With VASP (PBEsol, Makov-Payne), we obtain for 3-fold coordinated vacancy in 4-nm-thick HfO₂ on 4.5-nm-thick SiO₂ a BE of 0.000 eV, a memory window of 3.57 V, a base-10 logarithm of the retention time t_ret in s of 13.9 and a log₁₀(t_erase/s) of 0.454.